Calculated properties

r2SCAN+rVV10//rev-vdW-DF2 run on cyclo[CH2CH2CH2CH2CH2CH2CH2CH2]* → cyclo[CH2CH2CH2CH2CH2CH2CH2CH]* + H* on Si-terminated PtSi(011) (b < a < c) (remark: the same calculation in rev-vdW-DF2 missed its lab check) finished: intrinsic activation energy of the surface step, from the adsorbed reactant = 1.09 eV, transition-state energy referenced to the vapour-phase reactant = 0.43 eV
rev-vdW-DF2 run on CO2* ⟶ CO* + O* at the Si-terminated (011) facet of IrSi (lattice constants b < a < c) (remark: this method missed its lab check) finished: intrinsic activation energy of the surface step, from the adsorbed reactant = 0.63 eV, transition-state energy referenced to the vapour-phase reactant = -0.34 eV
RPBE//rev-vdW-DF2 run on dissociation of adsorbed SiBrCl into SiCl* and Br* on Si-terminated C54 TiSi2(111) (remark: the saddle has no imaginary mode on a rigid slab; the saddle is mainly another motion than the bond's breaking) finished: intrinsic activation energy of the surface step, from the adsorbed reactant = 0.62 eV
rev-vdW-DF2 run on the reaction Rh(acac)3* → Rh(CH3C(O)CHC(CH2)O)(acac)2* + H* on Rh(111) precovered with 3.8 CO per nm², 1.57 nm² cell, acac: acetylacetonate (remark: this method missed its lab check on clean surfaces' barriers; the barrier may be too high, as the path starts above the reactants' lowest state) finished: intrinsic activation energy of the surface step, from the adsorbed reactant = 0.41 eV, transition-state destabilisation relative to the clean surface, both energies referenced to the gas (positive = less stable) = -0.51 eV
rev-vdW-DF2 run on O2* dissociation to 2 O* on W(110) (remark: this method missed its lab check; it probably has a faster way to split; the saddle is mainly another motion than the bond's breaking) finished: intrinsic activation energy of the surface step, from the adsorbed reactant = 0.11 eV, transition-state energy referenced to the vapour-phase reactant = -1.51 eV
rev-vdW-DF2 run on surface step SiH3CH3(ads) → SiH2CH3(ads) + H(ads) on CsCl-structured RuSi(110) with mixed Ru/Si termination (remark: this method missed its lab check; it probably has a faster way to split) finished: intrinsic activation energy of the surface step, from the adsorbed reactant = 0.36 eV, transition-state energy referenced to the vapour-phase reactant = -1.29 eV
optB88-vdW//rev-vdW-DF2 run on CH2NH_ad → CH2_ad + NH_ad on ZrSi2(021) (Si-term., c < a < b) (remark: the same calculation in rev-vdW-DF2 missed its lab check) finished: intrinsic activation energy of the surface step, from the adsorbed reactant = 0.83 eV, transition-state energy referenced to the vapour-phase reactant = -1.08 eV
r2SCAN+rVV10//rev-vdW-DF2 run on SiCl2F2* → SiClF2* + Cl* on Ni/Si-terminated NiSi(111) (remark: the same calculation in rev-vdW-DF2 missed its lab check) finished: intrinsic activation energy of the surface step, from the adsorbed reactant = 0.66 eV, transition-state energy referenced to the vapour-phase reactant = 0.29 eV
optB88-vdW//rev-vdW-DF2 run on the reaction Nb(CH3)2Cl* → Nb(CH3)Cl* + CH3* on Si-terminated NbSi2(10-12) (remark: the same calculation in rev-vdW-DF2 missed its lab check; the surface itself rearranges) finished: intrinsic activation energy of the surface step, from the adsorbed reactant = 0.46 eV
optB88-vdW//rev-vdW-DF2 run on CF2* dissociation to CF* + F* at the (0001) surface of ruthenium (remark: the same calculation in rev-vdW-DF2 missed its lab check) finished: intrinsic activation energy of the surface step, from the adsorbed reactant = 0.07 eV
r2SCAN+rVV10//rev-vdW-DF2 run on reaction Ir(acac)3* → Ir(acac)2* + acac* on Ir(111) precovered with 1.9 acac per nm², 1.61 nm² cell, acac: acetylacetonate (remark: the same calculation in rev-vdW-DF2 missed its lab check on clean surfaces' barriers; the barrier may be too high, as the path starts above the reactants' lowest state; DFT didn't follow the whole path) finished: intrinsic activation energy of the surface step, from the adsorbed reactant = 1.55 eV, transition-state energy referenced to the vapour-phase reactant = 0.22 eV
r2SCAN+rVV10//rev-vdW-DF2 run on Mo(NH)F2* → Mo(NH)F* + F* on the Mo/N-terminated β-Mo2N(001) surface (remark: the same calculation in rev-vdW-DF2 missed its lab check) finished: intrinsic activation energy of the surface step, from the adsorbed reactant = 0.46 eV